a-In-Si-Sn-Ga-O (cation ratio In:Si:Sn:Ga = 37:26:20:17)
functional: r2SCAN
remark: a learned potential made the glass
static relative permittivity: 11.4

a-Sn-Ga-Zn-O (cation ratio Sn:Ga:Zn = 66:21:13)
functional: r²SCAN with HSE06's shift
remark: a learned potential made the glass
real part of the refractive index at 633 nm: 2.052

a-Te-Sb-Ge-Si (28 at.% Sb, 22 at.% Ge and 20 at.% Si, balance Te)
functional: r²SCAN with HSE06's shift
remark: a learned potential made the glass
real part of the refractive index at 1550 nm: 4.571

amorphous Sb28Ag20Se52
functional: r²SCAN with HSE06's shift
remark: a learned potential made the glass; this method failed a lab check: Tauc gap, between like materials
calculated Tauc-plot optical bandgap: 1.13 eV